amorphous indium gallium zinc oxide with an atomic ratio of In:Ga:Zn = 1:4:1, O atom (bonded to 3 Ga; 2.28 Å from the defect) at an O vacancy holding two H (charge +2; as one H on metal and a hydroxyl; the missing O was bonded to 1 In, 1 Ga and 1 Zn; nearest metals Ga at 2.1 Å, Zn at 2.2 Å, In at 2.7 Å, Ga at 2.8 Å and Zn at 3.1 Å)
functional: HSE06 on r²SCAN geometries
remark: such values missed their lab check; a learned potential made the glass
¹⁷O quadrupolar coupling constant C_Q: 5.97 MHz